DFT results

crystal	symmetry	system	functional	remark	N(E) within ~0.4 eV of E_F [states/eV per atom]
orthorhombic CaPd6In6	Immm	gold replacing palladium (Au_Pd) (site 2 of 2), 16.7% Au	HSE06 hybrid DFT	-	0.404
rhombohedral Mg4Pd5Bi4	R3m	-	r2SCAN+SOC	-	0.351
monoclinic Ba2AlTe4	P2_1/m	iodine replacing tellurium (I_Te) (site 1 of 3), 1 in 16	r2SCAN meta-GGA	doubtful	0.121
trigonal Nb5V3C3N5	P3m1	oxygen replacing nitrogen (O_N) (site 3 of 5), 20% O	LAK	-	0.396
hexagonal Ti3Se4	P6_3/m	carbon replacing selenium (C_Se) (6-fold site), 1 in 16	r2SCAN+D3(BJ)-ATM	doubtful: the average over energy may be far from the value at the Fermi level itself, and can even change the other way	0.585
hexagonal Zr5Ir3	P6_3/mcm	ruthenium replacing iridium (Ru_Ir), 1 in 12	HSE06 hybrid DFT	-	0.708
D019 Ti3In	P63/mmc	Na substituting for Ti, 8.33% Na	GGA-PBEsol	-	1.260
tetragonal LaFeCoB2	I-4m2	-	optB88-vdW	doubtful: the average over energy may be far from the value at the Fermi level itself, and can even change the other way	0.610